r²SCAN+rVV10 gives triclinic Cu₂Zn₃(SO₄)₂(OH)₆·4H₂O (No. 2) a total magnetic moment per atom of 0.00 μB per atom. r²SCAN+U+rVV10 gives rhombohedral MnZrO₃ (No. 161) a total magnetic moment per atom of 0.00 μB per atom. r2SCAN gives orthorhombic SrHgO₂ (No. 58) a total magnetic moment per atom of 0.00 μB per atom. r2SCAN predicts that Ba2CrZn2As2O2 (I4/mmm) has a total magnetic moment per atom of 0.00 μB per atom. HSEsol gives cubic Cs₂ThCl₆ (No. 225) a total magnetic moment per atom of 0.00 μB per atom. r²SCAN+rVV10 gives orthorhombic RbFeBeAs₂ (No. 59) a total magnetic moment per atom of 0.00 μB per atom. r2SCAN gives ScPt2Ge (Cmcm) a total magnetic moment per atom of 0.00 μB per atom. r2SCAN gives tetragonal RbLaOs₂O₇ (No. 123) a total magnetic moment per atom of 0.00 μB per atom. r²SCAN+rVV10 predicts that open-framework Si (Si24) has a total magnetic moment per atom of 0.00 μB per atom. r2SCAN predicts that orthorhombic Ti₃P (No. 63) has a total magnetic moment per atom of 0.00 μB per atom. r2SCAN predicts that Rb2KYF6 (Fm-3m) has a total magnetic moment per atom of 0.00 μB per atom. r2SCAN predicts that orthorhombic CaLu₃Mg₂Ga₃ (No. 38) has a total magnetic moment per atom of 0.00 μB per atom. r²SCAN+U gives orthorhombic LiNiSnO₄ (No. 74) a total magnetic moment per atom of 0.14 μB per atom. r2SCAN predicts that tetragonal BaCd₂Sn₂ (No. 139) has a total magnetic moment per atom of 0.00 μB per atom. r2SCAN predicts that orthorhombic AgZn₂GaTe₄ (No. 31) has a total magnetic moment per atom of 0.00 μB per atom. PBE gives monoclinic LiBeH₃ (No. 15) a total magnetic moment per atom of 0.00 μB per atom. r²SCAN+rVV10 gives monoclinic PtAu₂Br₆ (No. 12) a total magnetic moment per atom of 0.00 μB per atom. r²SCAN+D3 gives orthorhombic Hg₂TeI (No. 63) a total magnetic moment per atom of 0.00 μB per atom. r²SCAN+rVV10 predicts that monoclinic LiRhF₄ (No. 12) has a total magnetic moment per atom of 0.00 μB per atom. r2SCAN predicts that tetragonal CsTiF₄ (No. 123) has a total magnetic moment per atom of 0.00 μB per atom. r2SCAN predicts that tetragonal Sr₂CuMnO₅ (No. 131) has a total magnetic moment per atom of 0.00 μB per atom. r2SCAN predicts that hexagonal LaPdBi (No. 186) has a total magnetic moment per atom of 0.00 μB per atom. r2SCAN gives monoclinic Na₅IO₆ (No. 12) a total magnetic moment per atom of 0.00 μB per atom. r2SCAN gives rhombohedral Zr₂Re₃Fe (No. 166) a total magnetic moment per atom of 0.52 μB per atom. r2SCAN predicts that tetragonal LuHfTi₂Ge₂ (No. 129) has a total magnetic moment per atom of 0.46 μB per atom. PBE0 gives rhombohedral KB₂F₇ (No. 166) a total magnetic moment per atom of 0.00 μB per atom. r²SCAN+rVV10 gives monoclinic PtGa₂I₈ (No. 12) a total magnetic moment per atom of 0.00 μB per atom. r2SCAN gives Sr2HfTiO6 (P4/mbm) a total magnetic moment per atom of 0.00 μB per atom. r²SCAN+U+rVV10 predicts that orthorhombic MnPt₃O₆ (No. 65) has a total magnetic moment per atom of 0.00 μB per atom. r2SCAN gives Ce2Mg15Ni2 (Cmmm) a total magnetic moment per atom of 0.11 μB per atom. r²SCAN+rVV10 predicts that orthorhombic Na₂CuTe₂ (No. 64) has a total magnetic moment per atom of 0.00 μB per atom. PBE gives cubic Cs₄S (No. 221) a total magnetic moment per atom of 0.00 μB per atom.